hafnium zirconium tantalum sulfide Hf2ZrTaS8 in No. 12, ultrathin sheet, layer count 2 by rVV10 → work function 5.39 eV
strontium nickel phosphide SrNi4P2, slab cut parallel to the (001) plane, ~9 Å thick, indexed on the ordered crystal's axes by r²SCAN → work function 3.48 eV